Calculated properties

Q: What does r2SCAN + SOC give for ZnO in R3m (remark: The undoped crystal's own electrons and holes change the coefficient by 10 μV/K or more up to 10¹⁸ per cm³ at 900 K, and the second set's often at heavier doping and lower temperature too. Those values hang on the gap, and on giving electrons and holes the same relaxation time. r2SCAN usually makes a gap too narrow. HSE06 gives these bands a gap of 2.47 eV)?
A: The intrinsic σ/τ at 900 K is 0.0062 ×10¹⁸ per Ω m s.